Computed values

tetragonal aluminum silicide Al4Si (space group I4/m) | DFT (LDA) | volume 15 Å³/atom